Crystal & System & Functional & Result \\
\hline
bare Ru(0001) & H2O adsorbed on a full inhibitor layer of pivalic acid (bound by tBuCOOH → C5H9O2* + ½ H2; 3.8 per nm²), 1.57 nm² cell & r2SCAN+rVV10 & change in surface dipole moment per simulation cell upon adsorption (positive when its positive end faces outward) 0.14 e Å; ΔWF upon adsorption -0.17 eV; ZPE correction to the adsorption energy 0.12 eV; harmonic entropy change of adsorption, ΔS$_{ads}$(250 °C, 1 bar) -157 J/(mol K) \\
OH-covered m-HfO$_2$(-111) (terminal hydroxyls: 2.3 nm⁻², bridging hydroxyls: 2.3 nm⁻²) & Mo(CO)6 adsorbed, 1.31 nm² of surface per supercell & r2SCAN+rVV10 & change in surface dipole moment per simulation cell upon adsorption (positive when its positive end faces outward) 0.26 e Å; ZPE correction to the adsorption energy 0.03 eV; harmonic entropy change of adsorption, ΔS$_{ads}$(250 °C, 1 bar) -185 J/(mol K) \\